| Formula | Case | Method | Minimum S-Mo distance between adsorbate S and surface Mo [Å] |
|---|---|---|---|
| SOCl$_2$ on clean Mo(110) | coverage 0.89 per nm², reacted: split into S (on Mo), O (on Mo) and 2 × Cl (on Mo), 1 S-O and 2 S-Cl bonds opened | rev-vdW-DF2 | 2.40 |